Calculated properties

According to vdW-DF-C09, Lu2AlGaB8 (Amm2) (remark: doubtful) has a DOS near EF (about ±0.4 eV) of 0.122 states/eV per atom.

At the DFT (LDA) level, Se_S^0 in MoTaS2Se2 (P-6m2) (vs. pure elements, 24 atoms/cell) (remark: doubtful: it includes the strain energy of another functional's geometry) shows a defect formation energy of 0.53 eV.